We ran r²SCAN+rVV10 on a neutral tellurium monovacancy in LiAlGeTe4 in I-4, no. 82 (in the tellurium-rich limit) and found that its E_f is 1.89 eV.
When a neutral Zn vacancy in Zn4TeSe3 in R3m (Zn-rich) is calculated with r²SCAN+rVV10, the E_f is 1.73 eV.
We ran r2SCAN on a neutral oxygen monovacancy in Ca2TiWO6 in P2_1/c, no. 14 (in the oxygen-rich limit) and found that its E_f is 5.98 eV.
When a neutral nickel monovacancy in half-Heusler hafnium nickel stannide in F-43m, no. 216 (in the nickel-rich limit) is calculated with r2SCAN, the E_f is 2.35 eV.